According to r²SCAN+rVV10, a single Sb adatom on the Cu(111) surface has a d$_{TS}$(ad–Cu), shortest, lowest-barrier hop of 2.47 Å, a saddle-point height over the outermost atom of the clean surface, lowest-energy hopping path of 1.99 Å, a Bader partial charge at the lowest-barrier hop's transition state of 0.06 e and a magnitude of the adatom's Hirshfeld magnetic moment (spin only) at the easiest hop's transition state of 0.00 μB.